Ba2SrS3 in P-3m1 was studied in MACE-MPA-0 (machine-learned potential) (remark: without LO-TO splitting), where its highest zone-center phonon frequency equals 242 cm⁻¹.